Within MN15-L, Se₂S (P2₁) (-1.2% isotropic strain within the (001) plane) is found to have an effective mass of electrons of 1.57 mₑ.

Cd2TaN3 (C2/m) (+0.8% uniaxial strain along [100]) was studied in HSE06 hybrid DFT (remark: doubtful), where its effective mass of electrons equals 0.78 mₑ.

C6H8Cl2N2Pd (P2/c) (+2% biaxial strain in the (010) plane) was studied in BEEF-vdW, where its effective mass of electrons equals 1.82 mₑ.

Cd₂Hg₂ZnSe₅ (I4̄m2) was studied in r2SCAN meta-GGA (remark: doubtful: the gap is so narrow that the bands may be inverted), where its effective mass of electrons equals 0.04 mₑ.

Hf₂Sn₃S₄Se₆ (P3m1) (+0.75% isotropic strain within the (0001) plane) was studied in TASK, where its effective mass of electrons equals 0.59 mₑ.

Ba₂CaTe₃ (P3̄m1) was studied in OFR2, where its effective mass of electrons equals 0.37 mₑ.

Within HISS, C4H11NO2S (Pmn21) (+2.25% shear strain between [100] and [001]) is found to have an effective mass of electrons of 1.05 mₑ.

Within r2SCAN meta-GGA, LaCr₂AlO₆ (R3) (remark: not the ground state; doubtful) is found to have an effective mass of electrons of 1.57 mₑ.

C₂H₄Bi₄ (Cc) was studied in MGGAC, where its effective mass of electrons equals 0.45 mₑ.

Within r2SCAN meta-GGA, Pb₅HgS₃Te₃ (P3m1) is found to have an effective mass of electrons of 0.39 mₑ.

C₄H₁₂Ag₂N₄O₈Pt (P2₁/c) (at 1.5 GPa) was studied in r2SCAN+D3(BJ), where its effective mass of electrons equals 1.98 mₑ.

In4Ga2AlP7 (R3m) was studied in DFT (PBEsol), where its effective mass of electrons equals 0.09 mₑ.